DFT results

According to r²SCAN, Sr4IrO6 in R-3c has a TDDFT absorption depth at 30.4 nm of 16.7 nm, a TDDFT absorption depth at 58.4 nm of 9.3 nm, a reflectivity at 30.4 nm (TDDFT) of 2.26 % and a reflectivity at 58.4 nm (TDDFT) of 5.6 %.